compound & case & functional & remark & TS energy vs. gas-phase reactant [eV] \\
\hline
(CH3)2NNH2(a) → N(CH3)2(a) + NH2(a) on Rh(111) precovered with 9.9 × 10¹⁴ CO/cm² & 1.01 nm² cell & RPBE//rev-vdW-DF2 & the surface itself rearranges; the layer rearranges into a higher form than its reference, and a lower one may exist; any barrier to entering the layer is left out; the saddle is mainly another motion than the bond's breaking & 2.21 \\
bond scission HCOOH* → HCOO* + H* on Mo(110) bearing 1.1 coadsorbed toluene per nm² & 1.75 nm² cell & optB88-vdW//rev-vdW-DF2 & the same calculation in rev-vdW-DF2 missed its lab check on clean surfaces' barriers; any barrier to entering the layer is left out & -1.11 \\